Calculated properties

Task: estimate the binary-encounter-Bethe (BEB) theory on Hartree-Fock orbitals with an ωB97M-V threshold result for gaseous Hf(OMe)2 (name: dimethoxohafnium) (remark: not checked against measurements; Hartree-Fock's electronic state may differ from DFT's).
Answer: σ_ion (total, electron impact, 50 eV) 13.0 Å², σ_ion (total, electron impact, 70 eV) 13.6 Å², σ_ion (total, electron impact, 100 eV) 13.2 Å², σ_ion (total, electron impact, 200 eV) 10.6 Å², σ_ion (total, electron impact, 500 eV) 6.31 Å² and σ_ion (total, electron impact, 1000 eV) 3.85 Å²